1. Al3B5N8 (Imm2), at 4.5 GPa: vdW-DF-C09 conduction-band effective mass 0.81 mₑ
2. Co2ZrSi6 (Immm): SevenNet-l3i5 (machine-learned potential) minimum optical phonon frequency ω_min at the Γ point (imaginary modes negative) 92.38 cm-1